First-principles data

Task: estimate the PBEsol (partly with r²SCAN force constants) + T-matrix and Boltzmann transport result for substitutional lead on the carbon site (Pb_C) in beta-SiC (neutral, 1e20 defects/cm³) (remark: the same calculation in r2SCAN missed its lab check).
Answer: reduction in lattice thermal conductivity at 300 K 71 % and 1/κ_defective − 1/κ_pristine at 300 K 5.0 m K/kW

Q: What does PBEsol (partly with r²SCAN force constants) + T-matrix and Boltzmann transport give for Ni on Ge's site in zinc-blende GeSi [F-43m] (ordered model, neutral, 1e20 defects/cm³) (remark: the same calculation in r2SCAN missed its lab check; rough, as its electronic state depends on the k-points; the real, disordered material conducts heat much less well; the force constants are rough)?
A: The reduction in lattice thermal conductivity at 300 K is 77 % and the 1/κ_defective − 1/κ_pristine at 300 K is 30 m K/kW.

Task: estimate the r²SCAN + T-matrix and Boltzmann transport result for Au on Al's site in α-Al2O3 [R-3c] (charge +2, no free-carrier scattering, 1e20 defects/cm³, averaged over directions) (remark: this method missed its lab check on dopants that give free carriers; the defect's scattering is probably a little low; may not be converged in the phonon mesh).
Answer: reduction in lattice thermal conductivity at 300 K 37 % and 1/κ_defective − 1/κ_pristine at 300 K 15 m K/kW

Q: What does r²SCAN + T-matrix and Boltzmann transport give for Si on Sb's site in AlSb [F-43m] (charge -1, no free-carrier scattering, 1e20 defects/cm³) (remark: this method missed its lab check on dopants that give free carriers; the defect's scattering is probably a little low)?
A: The reduction in lattice thermal conductivity at 300 K is 49 % and the 1/κ_defective − 1/κ_pristine at 300 K is 15 m K/kW.